First-principles data

Compound, Theory, γ_int [J/m²]
PdSb2 on Si(110), r2SCAN, 0.67